{"formula": "amorphous SiO2 with 4.1 Si-CH3 per nm²", "case": "etch step (*O)3Si(CH3) + HF(g) + H2O(g) → (*O)3SiF + CH4(g) + H2O(g) (HF replacing CH3, with H2O as the proton's relay), at a site where one Si atom starts bonded to O at 1.62, O at 1.64, O at 1.67, C at 1.85 Å, 1.45 nm² cell", "xc": "rev-vdW-DF2//r²SCAN+rVV10", "remark": "not checked against measurements; one patch of a glass that a learned potential made; one site of one small amorphous model", "combined adsorption energy of the two reactant molecules before reaction (negative = exothermic) [eV]": -0.94}
{"formula": "InGaZnO₄ in a low-density amorphous state at 5.24 g/cm³", "case": "O atom (neighbours Ga at 1.84 Å (which has 4 O), Ga at 1.96 Å (5 O), In at 2.11 Å (5 O); 2.43 Å from the defect) at an O vacancy (charge +2; the missing O was bonded to 1 In, 1 Ga and 1 Zn; nearest metals In at 2.5 Å, Zn at 2.7 Å, Ga at 2.8 Å, Zn at 3.0 Å and In at 3.1 Å), 1 eV broadening, energy scale calibrated to ZnO's measured peak", "xc": "r²SCAN with a full core hole", "remark": "such values missed their lab check; a learned potential made the glass", "photon energy at which the O K-edge absorption cross section first reaches 0.25 Mb [eV]": 532.21, "O K-edge XAS centroid (528–548 eV) [eV]": 538.63, "energy of the 1st of 4 peaks in the oxygen K-edge X-ray absorption spectrum [eV]": 534.9, "photon energy of O K-edge absorption peak 2 of 4 [eV]": 538.8, "O K-edge XANES peak position (peak 3 of 4) [eV]": 542.4, "oxygen K-edge absorption peak energy (4th of 4 peaks) [eV]": 545.5}